Calculated properties

At the SevenNet-l3i5 (machine-learned potential) level, a neutral vacancy on the Ca sublattice (VCa) in CaInMg [Pnma] (24 atoms per supercell, pure elements as reference) shows a ΔE_f of 1.8 eV.
At the HSE06+D3(BJ) level, P replacing Se (PSe) in S4Se2Zr3 [P-3m1] (1/14 substitution) (remark: doubtful: the k-mesh, or the interpolation on it, may be too coarse) shows a calculated widest band gap in the vicinity of the Fermi level of 1.117 eV.
According to PBEsol, a neutral vacancy on the Mg sublattice (VMg) (next to 4 Mg and 4 Sc) in Mg2ScZn [F-43m] (32 atoms per supercell, pure elements as reference) has a ΔE_f of 0.0 eV.
At the r2SCAN+D3(BJ)-ATM level, a sheet of In8S3Se3Te2 [Cm] (2L) shows an energy of cleavage of 0.2 J/m².
At the HLE17 level, AlSiS3 [P-31m] shows a reciprocal of the direction-averaged inverse hole effective mass of 1.927 m0.
According to r2SCAN+rVV10, Mo substituting for Co in CoNiSi [Pnma] (12.5% Mo) has a DOS near E_F (about ±0.4 eV) of 0.803 states/eV per atom.
According to r2SCAN, a neutral vacancy on the Ge sublattice (VGe) (site 2 of 2) in Ge2LaNbO8 [I-4] (calculated in a cell of 60 atoms) has a cell spin magnetic moment of 4 μ_B and a largest local magnetic moment (spin contribution) of 0.513 μ_B.
According to HSE06, Au4InZn3 [Pmma] (remark: doubtful) has a DOS near E_F (about ±0.4 eV) of 0.206 states/eV per atom.